compound; symmetry; case; method; remark; result
intermediate in the aqueous oxidation of the Ge-Si bond of GeH(SiH3)(OH)-SiH3 (a cluster model of SiGe) by H2O2 with NH3; -; "3 further explicit waters, etchant at 1 mol/L, its parts already together, multistep oxidation; at this point: with the bond whole"; ωB97M-V/SMD//B3LYP-D4; -; "WBI(Ge–Si_leaving) 0.91; intrinsic atomic orbital partial charge on the central germanium atom 0.40 e; intrinsic atomic orbital (IAO) charge of the departing silicon 0.59 e"
(110) face of bare tantalum; -; ordered monolayer of the phosphonic acid C11H25O3P (R-PO(OH)2 → RPO3H* + ½ H2, R = undecyl), surface density 5.21 molecules per nm², 2 in each cell; BEEF-vdW on rev-vdW-DF2 geometries; not checked against measurements; "ΔE_rxn per molecule (vs uncoated surface + gas, negative if favourable) -3.07 eV; Φ_bare 5.01 eV"
atomic H adsorbed on Rh(211) precovered with 7.5 CH3 per nm²; -; 1.07 nm² cell; RPBE//rev-vdW-DF2; the same calculation in rev-vdW-DF2 missed its lab check on clean surfaces; "ΔE_form, H2(g) reference -0.16 eV; ΔE_ads relative to the clean surface (positive = weaker adsorption) 0.27 eV"
wurtzite GaN with Sr on 4.17% of the cation sites and Ge on 4.17% of the cation sites; -; stress-free, one quasi-random Ga44Sr2Ge2N48 cell; r2SCAN+rVV10; -; "effective coordination of Ga atoms 4.0; mean bond length at Ga sites 1.948 Å; effective coordination of Sr atoms 4.0; mean bond length at Sr sites 2.353 Å; effective coordination of Ge atoms 4.0; mean bond length at Ge sites 1.880 Å"
sapphire (Al2O3); -; interstitial Ir, charge -2, spin 1/2, about C1 symmetry, nucleus: Al with 6 O at 1.84 to 1.99 Å, 4.37 Å from the atom with the most spin; DD-PBE0 on HSE06 geometries; a lower, rearranged state exists; "aluminum-27 nuclear quadrupole coupling eQV_zz/h -4.83 MHz; integrated spin magnetization in the atom's Voronoi volume 0.011 electrons"
4H-SiC; P6_3mc, No. 186; S incorporated on the C sublattice, 4H structure, net charge 0, Cs-symmetric geometry; HSE06 at r2SCAN's lattice; -; average distance between the defect S atom and 3 neighboring Si atoms 2.168 Å
isolated slab with 6 metal-atom layers built from bulk P21/c Hf0.5Zr0.5O2 in the (001) orientation; -; Hf and Zr in alternate planes, 2×1 cell, bare, doped with 1 Mg for Hf and 1 O vacancy per 53 Å² cell, dopants in the second cation layer at the face with the lower vacuum level before doping; r2SCAN+rVV10; "not checked against measurements; the k-mesh can miss a band edge"; "ionization potential, face with the higher vacuum level before doping 8.13 eV; ionization energy of the face with the lower pre-doping vacuum level 8.14 eV; EA at the face with the higher vacuum level prior to doping 3.71 eV; electron affinity at the face with the lower vacuum level before doping 3.72 eV; calculated band-gap energy (counting any surface states) 4.41 eV"
Be at an Ti site in a-TiSi; -; unweighted average over sites; r2SCAN meta-GGA; "not checked against measurements; a learned potential made the glass; only 1 site gave a value; sites were chosen for an easy hop of the host's atom"; "binding energy to a neighboring Ti vacancy (positive = attractive) -0.44 eV; Q − Q_self for the vacancy hop, with Ti as the self-diffusing atom (barrier difference less binding) -0.16 eV"